First-principles data

We ran DFT-r2SCAN on Fe3NiAsP (Pmn21) (remark: doubtful: it includes the strain energy of another functional's geometry) and found that its mixing energy relative to Fe$_{3}$NiP$_{2}$ and Fe$_{3}$NiAs$_{2}$ in the Pmn21 structure is 2.172 meV atom⁻¹.